Simulation summary

compound; symmetry; theory; shear modulus [GPa]; Young's modulus [GPa]
In₈SbAs₇; F-43m; r2SCAN+rVV10; 27; 71
Sc2CoCuSn2; P3m1; DFT (PBEsol); 48; 125
ScCu₃; Pmmn; DFT (r2SCAN); 40; 107
NbWB; Cmcm; DFT (PBEsol); 180; 450